Calculated properties

Compound, Space group, Case, Functional, Remark, Result
near-interfacial O_i defect in an a-ZrO2/a-Al2O3 stack, -, "0.2 Å into the amorphous Al2O3 from interface 2, bonded to 1 Al + 1 O + 2 Zr at charge 0, bonded to 1 Al + 2 Zr at charge -2", HISS, one site in one model; not converged with the cell's size; the same calculation in HSE06 missed its lab check, defect level (0/-2) above EV of a-ZrO2 2.61 eV
"hydroxylated (101) surface of α-cristobalite SiO2, 4.9 OH nm⁻², all single silanols", -, "reaction CoCp(CO)2 → Co(C5H5)(CO)* + CO (neutral ligand's displacement), 1.63 nm² cell", HSE06-D3(BJ)//r2SCAN+rVV10, not checked against measurements, "pre-reaction adsorption energy, negative when bound -0.81 eV; reaction energy after desorption of the gaseous product, relative to the separated reactants 1.16 eV; ΔE_rxn from the separated reactants to the separated products, at the most favourable site found 1.10 eV; E_rxn with the gaseous product still adsorbed, relative to the separated reactants 0.96 eV; desorption energy of the gaseous product 0.20 eV"
reaction AlH2(hfac)* → AlH2* + hfac* on Al/Cu-terminated θ-CuAl2(101), -, hfac: hexafluoroacetylacetonate, harmonic transition-state theory on RPBE//rev-vdW-DF2, "the saddle has no imaginary mode on a rigid slab; the surface itself rearranges; the barrier may be too low, as DFT didn't follow the whole path; DFT didn't follow the whole path", lg(k_fwd/s⁻¹) at 200 °C 1.6; lg(k_fwd/s⁻¹) at 300 °C 3.6; lg(k_fwd/s⁻¹) at 400 °C 5.0; log10 of the reactive sticking coefficient at 300 °C -13.3
"initially adsorbate-free Si(111)-(2×2) with adatoms and rest atoms, bearing 0.7 adsorbed HF per nm²", -, 1.53 nm² cell, RPBE//r2SCAN+rVV10, "a rebuilt layer, which a real surface needn't reach; r2SCAN+rVV10 missed its lab check on level shifts", "vacuum level shift relative to the unmodified surface, referenced to the electrostatic potential deep in the slab 0.07 eV"
"MoSSe bilayer sliding from AbA BcB to AbA CaC stacking, lower layer Se-Mo-S and upper layer S-Mo-Se from the bottom", -, "at +2% biaxial strain, sites lettered from the bottom, anions in capitals", optB86b-vdW, not checked against measurements; sensitive to the choice of valence shells, formation energy of a shear domain wall within the FK model 0.904 eV/nm; tensile DW energy (FK model) 1.457 eV/nm; tensile domain-wall width w from the Frenkel-Kontorova (FK) model 5.66 nm
m-ZrO2, -, "La-Si pair (La_Zr–Si_Zr), charge 0, spin 1/2, about C1 symmetry, nucleus: La with 8 O at 2.22 to 2.94 Å, part of the defect, 4.59 Å from the atom with the most spin", PBEsol on HSE06 geometries, "a lower, rearranged state exists", net spin within the atom's Voronoi cell 0.012 electrons
wurtzite AlN, P6_3mc, "Y-N pair (Y_Al–N_i), charge +1, spin 1, about C1 symmetry, nucleus: N with 1 N at 1.25 Å, 2 Al at 1.88 to 1.95 Å and 1 Y at 2.39 Å, part of the defect, 1.25 Å from the atom with the most spin", DD-PBE0 on HSE06 geometries, -, isotropic part of the nitrogen-14 hyperfine tensor 7.42 MHz; nitrogen-14 anisotropic hyperfine parameter (A∥ − a)/2 -9.57 MHz; quadrupolar coupling constant CQ for nitrogen-14 1.09 MHz; net spin within the atom's Voronoi cell 0.685 electrons
V_As defect in the interface region of HfO2 on GaAs(110), -, "7.1 Å into the GaAs from interface 1, the upper (110) face of GaAs against HfO2, at a site bonded to 4 Ga", HISS, one site in one model; the same calculation in HSE06 missed its lab check, "Et − Ev (+3/+1), GaAs 0.10 eV; Et − Ev (+1/-1), GaAs 0.93 eV"
self-trapped holes (a peroxide at charge +2) in amorphous Ga-Zn oxide (Ga:Zn = 1:2), -, -, HSE06 (relaxed in HSE06), "a learned potential made the glass; not checked against measurements, and a related check on crystals missed", standard deviation over sites at the top of the valence band of the effective correlation energy U 0.55 eV
Mg3CdTe4, P-43m, "La on Cd's site, an ordered alloy", r2SCAN+rVV10 with HSE06 band edges, a further charge may be stable; this method missed its lab check, highest stable charge state 1 e; lower limit of the stable charge states 0.00 e
rock-salt MgO, -, "B-Ti pair (B_Mg–Ti_Mg), charge +1, spin 1, about C1 symmetry, nucleus: Mg with 5 O at 2.01 to 2.10 Å, 3.05 Å from the atom with the most spin", PBEsol on HSE06 geometries, the isotropic part lacks core polarization, isotropic part of the ²⁵Mg hyperfine tensor -3.52 MHz; b(²⁵Mg) = (A∥ − a)/2 -0.37 MHz
InAlP2 (P-4m2) with Si on 6.25% of the Al sites (6.8×10²⁰ cm⁻³), -, "ordered alloy, periodic array of neutral dopants, at the undoped r2SCAN lattice, no spin-orbit coupling", LAK on r2SCAN geometries, not checked against measurements, n/ND 1